Simulation summary

formula	space group	theory	result
SrZnOSe	P6_3mc	r²SCAN	rms displacement along one axis at 298 K (Sr) 0.099 Å; rms displacement along one axis at 298 K (Zn) 0.106 Å; rms displacement along one axis at 298 K (O) 0.099 Å; rms displacement along one axis at 298 K (Se) 0.094 Å
CaMnSiO4	Pnma	r²SCAN+U	rms displacement along one axis at 298 K (Ca) 0.078 Å; rms displacement along one axis at 298 K (Mn) 0.087 Å; rms displacement along one axis at 298 K (Si) 0.068 Å; rms displacement along one axis at 298 K (O) 0.084 Å
NiSnSbO6	C2/c	r²SCAN+U	rms displacement along one axis at 298 K (Ni) 0.091 Å; rms displacement along one axis at 298 K (Sn) 0.067 Å; rms displacement along one axis at 298 K (Sb) 0.062 Å; rms displacement along one axis at 298 K (O) 0.079 Å
K2LiVO4	C2/m	r²SCAN	rms displacement along one axis at 298 K (K) 0.135 Å; rms displacement along one axis at 298 K (Li) 0.121 Å; rms displacement along one axis at 298 K (V) 0.092 Å; rms displacement along one axis at 298 K (O) 0.132 Å
KInP2O7 (potassium indium pyrophosphate)	P2_1/c	r²SCAN	rms displacement along one axis at 298 K (K) 0.152 Å; rms displacement along one axis at 298 K (In) 0.080 Å; rms displacement along one axis at 298 K (P) 0.086 Å; rms displacement along one axis at 298 K (O) 0.124 Å
GaCr3HfSe8	R3m	r²SCAN	rms displacement along one axis at 298 K (Ga) 0.089 Å; rms displacement along one axis at 298 K (Cr) 0.086 Å; rms displacement along one axis at 298 K (Hf) 0.094 Å; rms displacement along one axis at 298 K (Se) 0.089 Å
mawbyite (PbFe2(AsO4)2(OH)2)	-	r²SCAN+U	rms displacement along one axis at 298 K (Pb) 0.112 Å; rms displacement along one axis at 298 K (Fe) 0.082 Å; rms displacement along one axis at 298 K (H) 0.156 Å; rms displacement along one axis at 298 K (As) 0.072 Å; rms displacement along one axis at 298 K (O) 0.099 Å
NbCoGe	F-43m	r²SCAN	rms displacement along one axis at 298 K (Nb) 0.054 Å; rms displacement along one axis at 298 K (Co) 0.056 Å; rms displacement along one axis at 298 K (Ge) 0.060 Å
ordered Mg0.5Zn0.5Te	Pmn2_1	r²SCAN+rVV10	rms displacement along one axis at 298 K (Mg) 0.142 Å; rms displacement along one axis at 298 K (Zn) 0.136 Å; rms displacement along one axis at 298 K (Te) 0.124 Å
PbFCl-type calcium hydride chloride	-	r²SCAN	rms displacement along one axis at 298 K (Ca) 0.100 Å; rms displacement along one axis at 298 K (H) 0.151 Å; rms displacement along one axis at 298 K (Cl) 0.108 Å
AgInSiSe4	I-4	r²SCAN+rVV10	rms displacement along one axis at 298 K (Ag) 0.156 Å; rms displacement along one axis at 298 K (In) 0.118 Å; rms displacement along one axis at 298 K (Si) 0.101 Å; rms displacement along one axis at 298 K (Se) 0.113 Å
KOsF6 (potassium hexafluoroosmate(V))	R-3	r²SCAN	rms displacement along one axis at 298 K (K) 0.161 Å; rms displacement along one axis at 298 K (Os) 0.121 Å; rms displacement along one axis at 298 K (F) 0.169 Å
Y2WO6 (yttrium oxytungstate)	P4_2/mnm	r²SCAN	rms displacement along one axis at 298 K (Y) 0.081 Å; rms displacement along one axis at 298 K (W) 0.059 Å; rms displacement along one axis at 298 K (O) 0.089 Å
EuMgH4	Cmc21	r²SCAN	rms displacement along one axis at 298 K (Eu) 0.111 Å; rms displacement along one axis at 298 K (Mg) 0.098 Å; rms displacement along one axis at 298 K (H) 0.173 Å
La13Gd3O24	C2	r²SCAN	rms displacement along one axis at 298 K (La) 0.072 Å; rms displacement along one axis at 298 K (Gd) 0.068 Å; rms displacement along one axis at 298 K (O) 0.088 Å
Hf5Te4	I4/m	r²SCAN	rms displacement along one axis at 298 K (Hf) 0.079 Å; rms displacement along one axis at 298 K (Te) 0.081 Å
ordered Sn0.5Si0.5F3	C2/c	r²SCAN	rms displacement along one axis at 298 K (Sn) 0.121 Å; rms displacement along one axis at 298 K (Si) 0.098 Å; rms displacement along one axis at 298 K (F) 0.134 Å
CaNi2O4	P2/c	r²SCAN+U	rms displacement along one axis at 298 K (Ca) 0.080 Å; rms displacement along one axis at 298 K (Ni) 0.061 Å; rms displacement along one axis at 298 K (O) 0.077 Å
MnGa2S4	C2/c	r²SCAN	rms displacement along one axis at 298 K (Mn) 0.121 Å; rms displacement along one axis at 298 K (Ga) 0.096 Å; rms displacement along one axis at 298 K (S) 0.101 Å
BaSrTiO4	I4mm	r²SCAN	rms displacement along one axis at 298 K (Ba) 0.073 Å; rms displacement along one axis at 298 K (Sr) 0.088 Å; rms displacement along one axis at 298 K (Ti) 0.071 Å; rms displacement along one axis at 298 K (O) 0.091 Å
MnSe2O5	Pbcn	r²SCAN+U	rms displacement along one axis at 298 K (Mn) 0.096 Å; rms displacement along one axis at 298 K (Se) 0.096 Å; rms displacement along one axis at 298 K (O) 0.123 Å
SrCu4Sn2	I4/mcm	r²SCAN	rms displacement along one axis at 298 K (Sr) 0.103 Å; rms displacement along one axis at 298 K (Cu) 0.111 Å; rms displacement along one axis at 298 K (Sn) 0.094 Å
BaGd2O4	Fd-3m	r²SCAN	rms displacement along one axis at 298 K (Ba) 0.088 Å; rms displacement along one axis at 298 K (Gd) 0.076 Å; rms displacement along one axis at 298 K (O) 0.091 Å
half-Heusler ScPdSb	F-43m	r²SCAN	rms displacement along one axis at 298 K (Sc) 0.078 Å; rms displacement along one axis at 298 K (Pd) 0.080 Å; rms displacement along one axis at 298 K (Sb) 0.073 Å
Sr2SnIrO6	P2_1/c	r²SCAN	rms displacement along one axis at 298 K (Sr) 0.082 Å; rms displacement along one axis at 298 K (Sn) 0.056 Å; rms displacement along one axis at 298 K (Ir) 0.051 Å; rms displacement along one axis at 298 K (O) 0.088 Å
Rb2S2 (dirubidium disulfide)	Immm	r²SCAN+rVV10	rms displacement along one axis at 298 K (Rb) 0.172 Å; rms displacement along one axis at 298 K (S) 0.172 Å
L12 scandium trialuminide	Pm-3m	r²SCAN	rms displacement along one axis at 298 K (Sc) 0.065 Å; rms displacement along one axis at 298 K (Al) 0.078 Å
Au3F8	P2_1/c	r²SCAN+rVV10	rms displacement along one axis at 298 K (Au) 0.114 Å; rms displacement along one axis at 298 K (F) 0.146 Å
Ni3CoF8	C222	r²SCAN+U	rms displacement along one axis at 298 K (Ni) 0.086 Å; rms displacement along one axis at 298 K (Co) 0.093 Å; rms displacement along one axis at 298 K (F) 0.104 Å
ordered BaSe0.25S0.75	Cmmm	r²SCAN+rVV10	rms displacement along one axis at 298 K (Ba) 0.100 Å; rms displacement along one axis at 298 K (Se) 0.102 Å; rms displacement along one axis at 298 K (S) 0.106 Å
La3MoO7	P2_12_12_1	r²SCAN+U	rms displacement along one axis at 298 K (La) 0.075 Å; rms displacement along one axis at 298 K (Mo) 0.062 Å; rms displacement along one axis at 298 K (O) 0.093 Å
YMnInSe3	P2_1/m	r²SCAN+rVV10	rms displacement along one axis at 298 K (Y) 0.111 Å; rms displacement along one axis at 298 K (Mn) 0.138 Å; rms displacement along one axis at 298 K (In) 0.190 Å; rms displacement along one axis at 298 K (Se) 0.122 Å